First-principles data

Task: estimate the DD-RSH-CAM with spin-orbit coupling result for SrCaU2O8 [R-3m].
Answer: computed E_gap 4.5 eV

Task: estimate the DFT-r2SCAN result for MgSc2Te4 [Fd-3m].
Answer: crystallographic density Dx 4.67 g/cc, E_hull (compound itself excluded from the hull) 4 meV/atom and atomisation energy per atom 4.02 eV/atom

Q: What does DFT-r2SCAN give for Mn5Ge [Cmmm] (remark: the magnetic order is undecided)?
A: The highest magnetic moment on any atom is 3.72 μB, the μ_0M_s is 0.33 T and the absolute value of the spin polarization at EF is 2 %.

Q: What does DFT-r2SCAN give for MgTl6Cl8 [Fm-3m, cubic]?
A: The clamped-ion permittivity ε∞ computed with the r2SCAN functional is 3.61.

Q: What does DFT-r2SCAN give for MgPuSb2 [P4/nmm, tetragonal]?
A: The net magnetic moment μ is 1.4 μB per atom.

Task: estimate the DFT-r2SCAN result for AlGa23Zn24O24N24 [Cm, monoclinic].
Answer: formation energy per atom -1.1 eV/atom

Task: estimate the DFT-r2SCAN result for the (110) Al2ZnGeN4 surface [I-42m, tetragonal].
Answer: χ (semilocal DFT) 2.97 eV and semilocal ionisation potential IP = E_vac − EV 6.36 eV

Q: What does DFT-HSE06 give for Ge32PoSe31 [Pm-3m]?
A: The computed E_gap is 0.1 eV.

Task: estimate the r2SCAN+rVV10 result for Sr2AlGe3 [Pnma].
Answer: net magnetic moment μ 0.0 μB per atom

Q: What does evGW0 give for ZnAl2O4 spinel [Fd-3m]?
A: The computed E_gap is 7.6 eV.

Task: estimate the DFT-r2SCAN result for ZrIrAl [Amm2].
Answer: formation energy per atom -0.9 eV/atom

Q: What does r2SCAN+rVV10 give for ScCu2YTe4 [P2/m, monoclinic]?
A: The particle elongation (Gibbs–Wulff construction) is 1.06, the equilibrium morphology flatness is 1.99, the Wulff area ratio A_{hkl}/A_total for the dominant form is 44 %, the Wulff-shape surface energy Σγ_hkl A_hkl/ΣA_hkl is 0.349 J/m², the formation energy of a 5-nanometer particle is -0.882 eV/atom and the Wadell sphericity of the Wulff polyhedron is 0.78.

Task: estimate the DFT-r2SCAN result for zinc-blende MgS.
Answer: formation energy per atom -1.6 eV/atom
Measurements on MgS (Fm-3m) find a formation enthalpy of -351.6 kJ/mol (298 K).

Task: estimate the r2SCAN+rVV10 result for In3Se [R-3m, rhombohedral].
Answer: mean atomic volume 26 Å³/atom

Task: estimate the r2SCANh result for ZrZn16Si7O32 [I-4, tetragonal].
Answer: computed electronic band gap Eg with SOC included 4.31 eV, crystallographic density Dx 4.76 g/cc and E_hull (compound itself excluded from the hull) 46 meV/atom

Task: estimate the DFT-r2SCAN result for SbN [Fm-3m] (no spin).
Answer: mean atomic volume 15 Å³/atom

Task: estimate the a hydrogen-like model (on r2SCAN+rVV10's band mass) result for a Sb antisite on the Te site (Sb(Te)) in Sb2TeSe2 [R-3m, rhombohedral] (remark: a hydrogen-like estimate).
Answer: HSE06 defect acceptor level above the VBM 0.00 eV and distance of the deepest charge transition level from the closer band edge, calculated with HSE06 0.00 eV

Task: estimate the DFT-r2SCAN result for the (11-20) surface of Li3Pd3Be2 [P-62m].
Answer: E_surf 1.1 J/m²

Task: estimate the DFT-r2SCAN result for AlPm3 [P63/mmc, hexagonal] (remark: 4f moments left out; the magnetic order is undecided).
Answer: net magnetic moment μ 0.1 μB per atom

Task: estimate the DFT-r2SCAN result for Ca3Na2Cl8 [R-3m, rhombohedral].
Answer: computed E_gap 6.1 eV

Q: What does r2SCAN+rVV10 give for La3AgSnS7 [P63]?
A: The net magnetic moment μ is 0.0 μB per atom.

Task: estimate the Slack's formula on r2SCAN+rVV10's elastic constants result for KScO2 [R-3m].
Answer: Slack-model lattice thermal conductivity κL at 300 K 33.3 W m-1 K-1

Q: What does r2SCAN+rVV10 give for CdIn2GeAs4 [I-4]?
A: The mean atomic volume is 27 Å³/atom.

Task: estimate the r2SCAN+rVV10 result for HgF2 [Fm-3m, cubic].
Answer: computed E_gap 1.4 eV

Q: What does DFT-r2SCAN give for Ga2Fe3Tc4 [P-1, triclinic]?
A: The net magnetic moment μ is 0.0 μB per atom.

Q: What does DFT-r2SCAN give for Ru3WSi2 [P21/m, monoclinic]?
A: The bulk modulus B0 is 274 GPa.

Task: estimate the r2SCAN+rVV10 result for Ga5Cd4KS12 [P1, triclinic].
Answer: formation energy per atom -0.9 eV/atom

Q: What does DFT-HSE06 give for ordered In0.125Al0.875N [Cm, monoclinic]?
A: The computed E_gap is 4.5 eV.

Q: What does DFT-r2SCAN give for a neutral missing Ga atom (v(Ga)) in Ga2Pd3Ca [P6/mmm, hexagonal]?
A: The change in net magnetic moment per vacancy is 0.00 μB.

Task: estimate the DFT-r2SCAN result for interstitial C (C(i)) in Gd2Si2O7 [P21/c, monoclinic] (remark: with one O atom pushed out of its site, with the framework broken).
Answer: binding energy for single-C insertion -5.10 eV

Task: estimate the r2SCAN+rVV10 result for Al2Te2Se [Imm2].
Answer: shear modulus G 19 GPa and elastic modulus 47 GPa

Q: What does DFT-PBEsol give for the (112) surface of β-TaON [P21/c]?
A: The E_surf is 1.7 J/m².